Calculated properties

Within DFT-r2SCAN, the (013) surface of MoCoSi (No. 62) is found to have a γ_surf of 2.62 J m-2.

The (111) surface of half-Heusler ScPtSb was studied in DFT-r2SCAN (remark: may be polar), where its γ_surf equals 1.54 J m-2.

The (110) surface of MnCoSi2 (No. 4) (non-spin-polarized) was studied in DFT-PBEsol, where its γ_surf equals 2.57 J m-2.

The (112) surface of Ca(SCN)2 (C2/c) was studied in DFT-r2SCAN, where its γ_surf equals 0.22 J m-2.

The (100) surface of Ca2ZnSi (No. 11) was studied in DFT-r2SCAN, where its γ_surf equals 0.53 J m-2.

The (11-20) surface of Zr2IrAl3 (No. 166) was studied in DFT-r2SCAN, where its γ_surf equals 2.03 J m-2.

The (10-10) surface of TiVGeC (No. 164) was studied in DFT-r2SCAN, where its γ_surf equals 1.81 J m-2.

Within r2SCAN+rVV10, the (010) surface of SiI2Br (Pnma) is found to have a γ_surf of 0.10 J m-2.

Within DFT-r2SCAN, the (100) surface of Mn2CoSn (No. 44) is found to have a γ_surf of 1.30 J m-2.

As measured, ZrO2 (monoclinic, P21/c) has a mean surface energy of 1.9 J/m² (surface enthalpy, derived from experimental data). Within DFT-r2SCAN, the (110) surface of fluorite ZrO2 (remark: perhaps lowered by a distortion) is found to have a γ_surf of 1.33 J m-2.

The (100) surface of Ce2Rh4Pt2B (No. 123) was studied in DFT-r2SCAN, where its γ_surf equals 1.89 J m-2.

The (100) surface of Hf2Ni3Al5 (No. 36) (non-spin-polarized) was studied in DFT-r2SCAN, where its γ_surf equals 2.12 J m-2.

The (210) surface of Zr3Ir (No. 121) was studied in DFT-r2SCAN, where its γ_surf equals 1.79 J m-2.

The (111) surface of Rb2NaAu7 (Cmmm) was studied in DFT-r2SCAN, where its γ_surf equals 0.49 J m-2.

The (113) surface of ZrMnPt6 (P4/mmm) was studied in DFT-r2SCAN, where its γ_surf equals 2.08 J m-2.

The (001) surface of Ti2Pd2Au (Cmcm) was studied in DFT-r2SCAN, where its γ_surf equals 1.65 J m-2.